First-principles data

rVV10 predicts that Ge4H11NO2Te (space group #31) has a theoretical E_gap of 2.18 eV.
r²SCAN predicts that strontium mononitride (space group #12) has a theoretical E_gap of 0.00 eV.
PBEsol+D3(BJ) predicts that Cu2AsCl (space group P3m1) (at 4.5 GPa) has a theoretical E_gap of 0.00 eV.
HSE06 gives tetragonal palladium(II) fluoride (relaxed from the Pnnm structure) a theoretical E_gap of 0.00 eV.
HSEsol predicts that NiTaF6 (space group #139) (remark: doubtful) has a theoretical E_gap of 0.97 eV.
HSE06 gives YGeTaO6 (space group P312) (-1% biaxial strain in the (0001) plane) a theoretical E_gap of 5.23 eV.
LDA gives Pt6AgAu (space group #123) (+3% biaxial strain parallel to (001)) a theoretical E_gap of 0.00 eV.
HSE06+D3(BJ) predicts that CH3Cl3Sn (space group #62) (shear strain of +2.4% between the [001] and [010] directions) has a theoretical E_gap of 5.12 eV.
rev-vdW-DF2 gives TaCu5 (space group #123) a theoretical E_gap of 0.00 eV.
PBEsol predicts that Fe2Co3Cu3 (space group #115) (uniaxial [110] strain of +1%) has a theoretical E_gap of 0.00 eV.
LAK predicts that TaW7 (space group #123) (+1% biaxial strain parallel to (100)) has a theoretical E_gap of 0.00 eV.
r²SCAN gives Pd4CuNiIn6 (space group #139) a theoretical E_gap of 0.00 eV.
N12-SX predicts that BaCuBiS3 (space group #11) (uniaxial [010] strain of +1.5%) has a theoretical E_gap of 1.80 eV.
GW (G0W0@r²SCAN) gives C4H12I4N2 (space group #2) a theoretical E_gap of 3.85 eV.
PBEsol gives Ti5Ni3Pd3Al (space group #44) (pressure: 9 GPa) a theoretical E_gap of 0.00 eV.
SOGGA gives Ag4In3 (space group #139) (pressure: 20 GPa) a theoretical E_gap of 0.00 eV.
r²SCAN-L gives V2Mn (space group #164) a theoretical E_gap of 0.00 eV.
r²SCAN gives Sr2Ni2As2N (space group C2/m) a theoretical E_gap of 0.00 eV.
SCAN gives MgCdSe2 (space group #122) a theoretical E_gap of 2.02 eV.
HSE06 gives Fe2NiB (space group #82) (uniaxial [001] strain of -0.5%) a theoretical E_gap of 0.00 eV.
PBEsol gives Ti2TaMn (space group I4/mmm) a theoretical E_gap of 0.00 eV.
SCAN predicts that AgInSn (space group #99) (pressure: 4 GPa) has a theoretical E_gap of 0.00 eV.
HSE06 gives ZnWSe4 (space group #15) a theoretical E_gap of 0.00 eV.
HSE06 predicts that Hf2CrNi (space group P4/mmm) (on the lattice of Hf2CrPt) has a theoretical E_gap of 0.00 eV.